| Formula | System | Theory | Remark | Result |
|---|---|---|---|---|
| amorphous SiO₂ surface bearing 4.1 OH groups per nm² | reaction O-SiH2(NEt2)* → O-SiH2(NHEt)* + CH2=CH2 (alkene elimination; following O-H* + SiH2(NEt2)2 → O-SiH2(NEt2)* + HNEt2; the grafted Si is bonded to one O of the surface), 1.45 nm² slab cell | r2SCAN+rVV10 | one patch of a glass that a learned potential made | change in activation barrier due to zero-point energy -0.14 eV; ZPE correction to the reaction energy, with separated products as the final state -0.13 eV |
| Si₀.₅Ge₀.₅(100)-(2×1) surface, each dimer atom capped by one H | etch step (*Ge)2(*GeH)SiF + HF(g) + H2O(g) → (*Ge)2SiF2 + *GeH2 + H2O(g) (HF breaking the Si-Ge dimer bond, with H2O as the proton's relay), bonded neighbors of one Si in the initial state: F (1.61 Å), Ge (2.38 Å), Ge (2.39 Å), Ge (2.45 Å), lateral cell area 1.22 nm² | r2SCAN+rVV10 | one random arrangement of the alloy; the saddle covers only a later part of the step | zero-point vibrational energy correction to the barrier from the adsorbed state -0.04 eV; ΔZPE of the transition state relative to the separated reactants 0.13 eV |
| H/Si(100)-(2×1) with H-Si-Si-H dimers | etch step (*O)(*Si)(*SiH)SiH + HCl(g) → (*O)(*SiH)SiHCl + *SiH (HCl breaking the Si-Si back bond; O inserted in one of its back bonds), periodic slab with a lateral area of 1.18 nm² | r2SCAN+rVV10 | - | ZPE(TS) − ZPE(adsorbed reactant) -0.01 eV; ΔZPE (separated reactants → TS) 0.02 eV; ZPE correction to the reactant adsorption energy 0.03 eV; zero-point term in the energy of reaction, referenced to the separated reactants 0.07 eV |
| Ir(111) with 5.9 Cl per nm² on its terrace | etch step *IrCl2 + *Cl → IrCl3(g) (the Ir is an adatom, and takes Cl from the terrace), 1.02 nm² cell | r2SCAN+rVV10 | - | change in zero-point energy from initial state to transition state -0.01 eV |
| β-Si₃N₄(0001) surface with 6.0 NH₂/nm² and 6.0 NH/nm² | reaction N-Hf(NH2)2(NEtMe)* + NH3 → N-Hf(NH2)3* + HNEtMe (co-reactant's ligand exchange; following N-H* + Hf(NEtMe)4 → N-Hf(NEtMe)3* + HNEtMe and then N-Hf(NEtMe)3* + NH3 → N-Hf(NH2)(NEtMe)2* + HNEtMe and then N-Hf(NH2)(NEtMe)2* + NH3 → N-Hf(NH2)2(NEtMe)* + HNEtMe; the grafted Hf is bonded to one NH and one NH2 of the surface), 1.50 nm² slab cell | r2SCAN+rVV10 | - | zero-point correction to E_a from the adsorbed state -0.14 eV; ZPE(TS) − ZPE(separated reactants) -0.05 eV; zero-point energy correction to the adsorption energy before reaction 0.09 eV; zero-point energy correction to the reaction energy from the separated reactants to the separated products 0.07 eV |
| H-covered Ge(001) with 2×1 reconstruction, in which the first atom is dimerized with one B atom | reaction H* + H* → H2(g) (recombinative desorption) at neighbouring atoms of two dimers in one row (Ge-H and Ge-H), B without H, 2.56 nm² supercell | r2SCAN+rVV10 | - | change in activation barrier due to zero-point energy -0.10 eV; ZPE correction to the reaction energy, with separated products as the final state -0.14 eV |
| otherwise H-covered 4H-SiC(0001) with bilayer steps | reaction SiH2Cl* + H* → SiH2* + HCl(g) (elimination from an adsorbed fragment; the group's Cl leaves with the other site's H, and its Si atom bonds to that site) at two neighbouring atoms of a step's edge (C-SiH2Cl and C-H), 2.62 nm² cell | r2SCAN+rVV10 | the reference surface relaxed to a lower form; the saddle covers only part of the step | change in activation barrier due to zero-point energy -0.15 eV |
| fluorinated monoclinic HfO2(-111), with 18.3 F per nm² | ligand transfer F* + SOCl2 → Cl* + SOFCl, which hands Cl to a top Hf atom (originally bonded to 5 F and 3 O), 1.31 nm² cell | r2SCAN+rVV10 | other bonds change too; the starting site has a lower form; the surface is metastable, as it has a lower form | zero-point vibrational energy correction to the barrier from the adsorbed state -0.03 eV; ΔZPE of the transition state relative to the separated reactants 0.01 eV; zero-point energy correction to the reaction energy, from separated reactants to separated products 0.00 eV |
| otherwise clean Ge(001)-2×1 with one Sb atom as the first atom's dimer partner | reaction H* + H* → H2(g) (recombinative desorption) at neighbouring atoms of two dimers in one row (Ge-H and Ge-H), 2.56 nm² slab cell | r2SCAN+rVV10 | - | change in activation barrier due to zero-point energy -0.10 eV; ZPE correction to the reaction energy, with separated products as the final state -0.13 eV |
| H-terminated Ge(110) (one H per surface Ge atom) | etch step (*Ge)(*GeH)2GeH + H2(g) → (*Ge)(*GeH)GeH2 + *GeH2 (H2 breaking the Ge-Ge chain bond), periodic slab with a lateral area of 1.36 nm² | r2SCAN+rVV10 | - | ZPE(TS) − ZPE(adsorbed reactant) 0.00 eV; ΔZPE (separated reactants → TS) 0.04 eV; ZPE correction to the reactant adsorption energy 0.03 eV; zero-point term in the energy of reaction, referenced to the separated reactants 0.14 eV |